* amorphous indium-zinc oxide (2:1 In:Zn), Zn atom (neighbours O at 1.96, 1.97, 2.01 and 2.02 Å; nearest metal Zn at 2.75 Å; 2.35 Å from the defect) at interstitial H (charge +1; as a hydroxyl; nearest metals Zn at 2.3 Å, In at 2.6 Å, In at 2.7 Å, In at 2.7 Å and In at 2.8 Å): DFT-r2SCAN (remark: such values missed their lab check; a learned potential made the glass; the structure isn't a minimum in HSE06) quadrupole coupling C_Q of ⁶⁷Zn -15.2 MHz, field-gradient asymmetry η 0.15